{"compound": "Sc4GeBiTe2", "space_group": "P2/m", "method": "PET-MAD-S 1.6 (machine-learned potential)", "heat of formation [eV/atom]": -1.17}
{"compound": "cubic Ta2ZnN4", "space_group": "Fd-3m, No. 227", "method": "r2SCAN", "electron effective mass [mₑ]": 0.22}
{"compound": "hexagonal AuSrP", "space_group": "P-6m2, No. 187", "system": "Ca on the Sr site (site 1 of 2), 1 of 12 replaced", "method": "r2SCAN+SOC", "DOS near EF (about ±0.4 eV) [states/eV per atom]": 0.166}
{"compound": "monoclinic W3Ta4Ti4", "space_group": "C2/m, No. 12", "system": "(110) surface plane, 4.5 Å slab", "method": "GAM", "DOS near EF (about ±0.2 eV) [states/eV per atom]": 1.462}
{"compound": "AgHg2InS4", "space_group": "Cm", "system": "(010) surface, 10.3 Å film", "method": "MS-PBEl", "ionisation energy [eV]": 5.63}
{"compound": "tetragonal VOF (vanadium(III) oxyfluoride)", "space_group": "P4_12_12, No. 92", "system": "(100) surface plane, 9.2 Å slab", "method": "r2SCAN+D3(BJ)", "ionisation energy [eV]": 5.35}
{"compound": "tetragonal FeMnSi2", "space_group": "P4/mmm, No. 123", "method": "HSE06", "DOS near EF (about ±0.4 eV) [states/eV per atom]": 0.522}
{"compound": "tetragonal Cu8Sb", "space_group": "I4/mmm, No. 139", "system": "neutral interstitial B atom, 27 atoms/cell", "method": "PBEsol", "DOS near EF (about ±0.4 eV) [states/eV per atom]": 0.309}
{"compound": "rhombohedral Ga4Pt2RhBa", "space_group": "R-3m, No. 166", "system": "(10-10) surface plane, 6.1 Å slab", "method": "PBEsol", "E_vac − EF [eV]": 3.85}
{"compound": "tetragonal InPd2U2", "space_group": "P4/mbm, No. 127", "system": "(100) surface plane, 3.7 Å slab", "method": "SOGGA", "DOS near EF (about ±0.2 eV) [states/eV per atom]": 2.662, "DOS spin polarization near EF [%]": 43.03, "max. atomic spin moment ms [Bohr magnetons]": 2.285}
{"compound": "AlGa3Zr3", "system": "thin (100)-oriented layer, around 10 Å in thickness, indices relative to the ordered structure's axes, outermost Al exchanged for Cd", "method": "PBEsol", "DOS near EF (about ±0.2 eV) [states/eV per atom]": 0.656}
{"compound": "tetragonal K2HF", "space_group": "P4/mmm, No. 123", "system": "Sr on the K site (next to 4 F and 2 H), 1 of 16 replaced", "method": "r2SCAN", "theoretical largest spacing between adjacent energy levels near the Fermi level [eV]": 4.074, "theoretical E_LUMO − E_HOMO [eV]": 0.000}
{"compound": "rhombohedral CdPbSTe", "space_group": "R3m, No. 160", "system": "(11-20) surface plane, 6.3 Å slab", "method": "HSE06@PBE", "ionisation energy [eV]": 5.45}
{"compound": "hexagonal Os2B3", "space_group": "P6_3/mmc, No. 194", "method": "HSE06", "theoretical E_gap [eV]": 0.00}
{"compound": "monoclinic BiAlSr2O6", "space_group": "P2_1/c, No. 14", "system": "Ge on the Al site, 1 of 4 replaced", "method": "PET-MAD-S 1.6+D3(BJ) (machine-learned potential)", "substitution energy [eV]": 3.15}
{"compound": "orthorhombic AlPd5Sc2", "space_group": "Pbam, No. 55", "system": "La on the Sc site, 1 of 8 replaced", "method": "HSE06", "DOS near EF (about ±0.4 eV) [states/eV per atom]": 0.396}
{"compound": "orthorhombic AlGaAsSb", "space_group": "Pmc2_1, No. 26", "system": "(110) surface plane, 14.4 Å slab", "method": "PBEsol", "surface energy per unit area [J/m2]": 0.53}
{"compound": "hexagonal MnTaGe", "space_group": "P-62m, No. 189", "system": "(10-10) surface plane, 11.1 Å slab", "method": "PBEsol", "surface energy per unit area [J/m2]": 2.70}
{"compound": "cubic InAgLaMg", "space_group": "F-43m, No. 216", "system": "Cd on the In site, 1 of 8 replaced", "method": "PET-OMat-S (machine-learned potential)", "substitution energy [eV]": 0.26}
{"compound": "monoclinic Ni6Fe5Si", "space_group": "C2/m, No. 12", "system": "neutral Fe-site vacancy (next to 3 Fe, 8 Ni and 1 Si), 24-atom simulation cell, with respect to the elemental phases", "method": "PBEsol", "formation energy [eV]": 1.70}
{"compound": "monoclinic V2MgP2O10", "space_group": "C2/m, No. 12", "method": "HSE06", "remark": "doubtful", "theoretical largest spacing between adjacent energy levels near the Fermi level [eV]": 3.598}
{"compound": "orthorhombic Ni6Pd3FeMn2", "space_group": "Amm2, No. 38", "system": "neutral Mn-on-Pd antisite (next to 2 Fe, 2 Mn, 6 Ni and 2 Pd), 24-atom simulation cell, with respect to the elemental phases", "method": "r2SCAN+rVV10", "remark": "doubtful: it includes the strain energy of another functional's geometry", "formation energy [eV]": 0.09}
{"compound": "trigonal OsCrKO6", "space_group": "P312, No. 149", "method": "LDA", "remark": "not the ground state; doubtful: it includes the strain energy of another functional's geometry", "heat of formation [eV/atom]": -1.79}
{"compound": "monoclinic Ti2La2SiO9", "space_group": "C2/m, No. 12", "system": "Bi on the Ti site (site 1 of 2), 1 of 4 replaced", "method": "r2SCAN", "length of lattice vector a [Å]": 17.21, "b-axis lattice constant [Å]": 5.985, "unit-cell edge length c [Å]": 7.630, "average distance from the dopant site to its 6 nearest neighbors [Å]": 2.176, "per-atom volume change ΔV/V0 [%]": 4.408}
{"compound": "Ti2HfO", "system": "thin (100)-oriented layer, film thickness ~9 Å, plane indexed on the ordered lattice", "method": "HSE06", "theoretical E_gap [eV]": 0.00}
{"compound": "triclinic Cu3Na3P2Se2S6", "space_group": "P1, No. 1", "method": "HSEsol", "remark": "doubtful: it includes the strain energy of another functional's geometry", "enthalpy of mixing ΔH_mix from the P1 end members Na3Cu3P2S8 and Na3Cu3P2Se8 [meV per atom]": 1.836}
{"compound": "trigonal PdCo5Fe6", "space_group": "P-3m1, No. 164", "system": "Au on the Co site (site 3 of 3), 1 of 15 replaced", "method": "r2SCAN", "DOS near EF (about ±0.4 eV) [states/eV per atom]": 0.650, "DOS spin polarization near EF [%]": -57.70, "cell spin magnetic moment [Bohr magnetons]": 81.69, "max. atomic spin moment ms [Bohr magnetons]": 3.172}
{"compound": "InSb2O4Br", "space_group": "P4/mmm", "system": "neutral Br vacancy, 32-atom cell", "method": "PBEsol", "remark": "doubtful", "cell spin magnetic moment [Bohr magnetons]": 0.089, "max. atomic spin moment ms [Bohr magnetons]": 0.002}
{"compound": "FeZnSn2O6", "space_group": "R3", "method": "PBEsol+DMFT", "largest paramagnetic-state d-shell local moment at long times [Bohr magnetons]": 3.859, "highest instantaneous on-site magnetic moment of the d electrons [Bohr magnetons]": 3.879}
{"compound": "rhombohedral AgPt4", "space_group": "R-3m, No. 166", "system": "(10-11) surface plane, 7.2 Å slab", "method": "BEEF-vdW", "E_vac − EF [eV]": 5.68}
{"compound": "chalcopyrite copper gallium sulfide", "system": "Na on the Ga site, 1 of 8 replaced", "expt.": "undoped CuGaS2 (I-42d): band gap = 2.4 eV", "method": "PBEsol", "remark": "doubtful: the moment doesn't fit the electron count, so bands are partly filled on this k-mesh", "theoretical largest spacing between adjacent energy levels near the Fermi level [eV]": 0.930, "theoretical E_LUMO − E_HOMO [eV]": 0.000}
{"compound": "orthorhombic Ni5Pt7Co3Mn", "space_group": "Imm2, No. 44", "system": "Al on the Pt site (site 4 of 7), doped with 14.3% aluminum", "method": "optPBE-vdW", "DOS near EF (about ±0.4 eV) [states/eV per atom]": 1.252, "DOS spin polarization near EF [%]": -31.64, "cell spin magnetic moment [Bohr magnetons]": 11.23, "max. atomic spin moment ms [Bohr magnetons]": 2.822}